Computed values

crystal & case & theory & remark & result \\
\hline
α-AlF3(01-12) at its fivefold site & ligand transfer F* + Ga(NMe2)3 → NMe2* + GaF(NMe2)2, which hands NMe2 to a top Al atom (originally bonded to 5 F), 1.92 nm² cell & RPBE//r²SCAN+rVV10 & not checked against measurements & pre-reaction adsorption energy, negative for a bound state -0.49 eV; reaction energy from the separated reactants to the adsorbed products, before desorption 0.88 eV; reaction energy ΔE = E(separated products) − E(separated reactants), lowest-energy surface structure found 0.94 eV \\
a-In-Zn-O (cation ratio In:Zn = 2:1) & mean spectrum of 8 random O atoms, defect-free quenched configuration #3, spectral broadening 1 eV, measured ZnO peak used as the energy calibration standard & r²SCAN with a full core hole & not checked against measurements; a learned potential made the glass & O K-edge XANES peak cross-section (only peak) 0.96 Mb \\
SiHCl3 at Si-terminated MoSi2(112) (tetragonal polymorph) precovered by 2.4 (CH3)3CN per nm² & A = 1.65 nm² & rev-vdW-DF2 & - & intramolecular Cl–Si bond length of the adsorbed species 2.05 angstrom; intramolecular Si–H bond length of the adsorbed species 1.48 angstrom \\
amorphous Ga-Zn oxide (Ga:Zn = 5:1) & Ga atom (neighbours O at 1.82, 1.86 and 1.88 Å; H at 1.55 Å; nearest metal Ga at 3.14 Å; 1.55 Å from the defect) at an O vacancy holding one H (charge +1; as H on metal; the missing O was bonded to 3 Ga; nearest metals Ga at 1.8 Å, Ga at 2.3 Å, Ga at 3.1 Å, Zn at 3.1 Å and Ga at 3.5 Å) & LAK on r²SCAN geometries & such values missed their lab check; a learned potential made the glass & C_Q (e²qQ/h) of ⁷¹Ga -24.1 MHz; EFG asymmetry parameter η 0.19 \\